First-principles data

We ran optB88-vdW on a Ge_Cu center in infinite-layer CaCuO₂ (site fraction 1/8) (remark: doubtful: it includes the strain energy of another functional's geometry) and found that its substitution energy is -0.8 eV.
When a Sn_Sc center in Mg₂ScBiO₆ (No. 146) (site fraction 1/7) is calculated with r²SCAN+D3(BJ)-ATM, the substitution energy is 5.2 eV.